Calculations on a Cu-for-Si substitution in 4H-silicon carbide (P6$_3$mc) (4H polytype, charge 0, spin 3/2, on the hexagonal site of Si, about C3v symmetry, nucleus: C with 4 Si at 1.88 to 1.89 Å, 4.75 Å from the atom with the most spin, mean of 3 alike) with PBEsol on HSE06 geometries yield a ¹³C Fermi contact term a of 3.43 MHz, an anisotropic ¹³C HFC A$_{aniso}$ (A∥ = A$_{iso}$ + 2A_aniso) of 1.31 MHz and a N↑ − N↓ in the atom's Voronoi cell of 0.037 electrons.